Simulation summary

formula & case & functional & remark & O K-edge absorption cross section at the 1st of 3 peaks [Mb] & cross section at the 2nd of 3 maxima in the O K-edge NEXAFS [Mb] & O K-edge XANES intensity at the top of peak 3 of 3 (as a cross section) [Mb] \\
\hline
low-density a-InGaZnO4 model with ρ = 5.24 g·cm⁻³ & O atom (neighbours Ga at 1.86 Å (which has 4 O), Ga at 1.86 Å (4 O), In at 2.17 Å (5 O)), defect-free, quenched sample 3, 1 eV broadening, energy scale calibrated to ZnO's measured peak & r2SCAN with a full core hole & not checked against measurements; a learned potential made the glass & 1.00 & 0.95 & 0.56 \\